Computed values

orthorhombic Mg$_{2}$GeSiN$_{4}$ (Pmn2$_{1}$) was studied in HSE06, where its volume equals 11.1 Å^3/atom.
cubic SiC$_{2}$N$_{4}$ (Pn$\bar{3}$m) was studied in HSE06, where its volume equals 20.9 Å^3/atom.
CaCu3PdZn2 (Fmm2) was studied in PBEsol, where its volume equals 14.9 Å^3/atom.
trigonal Ga$_{3}$AlPAs$_{3}$ (P3m1) was studied in PBEsol, where its volume equals 22.0 Å^3/atom.
1T'-tungsten telluride (P2$_{1}$/m) was studied in r2SCAN+D3(BJ), where its volume equals 26.1 Å^3/atom.
monoclinic HfNbC (Cm) was studied in r2SCAN, where its volume equals 15.1 Å^3/atom.
Within r2SCAN, monoclinic Rb$_{2}$CaSn$_{2}$Se$_{4}$ (C2/m) is found to have a volume of 32.2 Å^3/atom.
Within PBEsol, orthorhombic HfZrTaWSi$_{2}$ (Pmn2$_{1}$) is found to have a volume of 16.9 Å^3/atom.
orthorhombic Pt$_{3}$Ni$_{4}$ (Immm) was studied in MACE-MPA-0 (machine-learned potential), where its volume equals 13.1 Å^3/atom.
Within MACE-MPA-0 (machine-learned potential), tetragonal TaRuAu (I4mm) is found to have a volume of 16.5 Å^3/atom.
Within PET-OMat-S (machine-learned potential), Co3Al4 (C2/m) is found to have a volume of 13.0 Å^3/atom.
Within r2SCAN, orthorhombic molybdenum hemicarbide is found to have a volume of 12.4 Å^3/atom.
tetragonal ZnCd$_{4}$Se$_{4}$S (I$\bar{4}$) was studied in r2SCAN, where its volume equals 26.9 Å^3/atom.
tetragonal Li$_{2}$CdSiS$_{4}$ (I$\bar{4}$) was studied in PET-OMAD-S+D3(BJ) (machine-learned potential), where its volume equals 19.6 Å^3/atom.
K4Li2AsSb (Amm2) was studied in PET-OMat-S (machine-learned potential), where its volume equals 33.7 Å^3/atom.
Within PBEsol, tetragonal RhAl$_{8}$ (I4/mmm) is found to have a volume of 15.4 Å^3/atom.